According to rev-vdW-DF2, a sheet of WSeTe (+4.8% biaxial strain in its plane) (remark: doubtful) has an ionization energy of 5.35 eV.